CO₂_ads → CO_ads + O_ads on silicon-terminated TaSi₂(101̄2) / rev-vdW-DF2 / r(O···C) of the scissile bond in the transition structure: 1.89 Å / rigid-slab imaginary frequency at the first-order saddle point, given as a positive number: 207 cm-1 / Bader charge on the adsorbate in the transition state (net): -1.52 e / ΔZPE‡ (forward): -0.06 eV
the reaction cyclo[CH(O)CHCHCHCHCH]* → C6H6* + O* on Rh(111) / rev-vdW-DF2 / r(O···C) of the scissile bond in the transition structure: 1.85 Å / rigid-slab imaginary frequency at the first-order saddle point, given as a positive number: 424 cm-1 / Bader charge on the adsorbate in the transition state (net): -0.68 e / ΔZPE‡ (forward): -0.04 eV